Simulation summary

With r2SCAN+rVV10 with HSE06 band edges, we obtain for the point defect O_Se in SeTe [P1, #1] (1a site (0.5, 0.22, 0.17), most favorable growth conditions for the defect) (remark: further charges may be stable) a defect formation energy at the valence band maximum (q = +2) of 1.30 eV, a defect formation energy at the valence band maximum (q = +1) of 1.85 eV, a defect formation energy at the valence band maximum (q = 0) of 1.22 eV and a defect formation energy at the valence band maximum (q = -2) of 2.60 eV.
With DFT (r2SCAN), we obtain for the (20-1) surface of Cr5S8 [C2/m] (ending in half a plane of Cr over 3 S) a mean in-plane tensile surface stress of 0.2 N/m.
With r2SCAN with HSE06 band edges, we obtain for Mg vacancy in wurtzite-derived Mg2SbN3 [Cmc21] (in equilibrium with the phases into which the crystal would decompose) (remark: further charges may be stable) a defect formation energy at the valence band maximum (q = +4) of 2.54 eV, a defect formation energy at the valence band maximum (q = +3) of 2.36 eV, a defect formation energy at the valence band maximum (q = +2) of 2.33 eV, a defect formation energy at the valence band maximum (q = +1) of 3.46 eV, a defect formation energy at the valence band maximum (q = 0) of 3.89 eV and a defect formation energy at the valence band maximum (q = -2) of 8.81 eV.
Calculations on interstitial Mn in HfO2 [Pca21] with hybrid DFT (HSE06) yield a (2−/3−) level relative to the valence band maximum of 5.77 eV and a (2−/3−) level's depth below the conduction band minimum of 0.32 eV.
With DFT (r2SCAN), we obtain for a neutral N vacancy in InAlN2 [Pmc21] (site 2b at 0.5 0.37 0.15, N-rich) an unrelaxed formation energy E_f of 3.28 eV.
Calculations on the PSbSnZn (110) surface [Cc, #9] (Zn termination above P and, on the other side, Sb termination above Zn) with r2SCAN+rVV10 yield a mean surface energy γ of 0.76 J/m^2 and a half the trace of the mean surface stress tensor (tensile positive) of 1.2 N/m.
Calculations on the Ag2MgSe4Sn (112) surface [I-4, #82] (3 Se (out of 4 Se) termination above Ag2MgSn and, on the other side, Se (out of 4 Se) termination above Ag2MgSn) with r2SCAN+rVV10 yield a mean surface energy γ of 0.60 J/m^2, an energy of filled surface states above the top of the valence band of 0.41 eV and a half the trace of the mean surface stress tensor (tensile positive) of 0.0 N/m.
With DFT (r2SCAN), we obtain for Ni and Pt on each other's sites in NiPt3 [P4/mmm] (charge: 0) an energy cost of swapping two nearby atoms of 0.38 eV.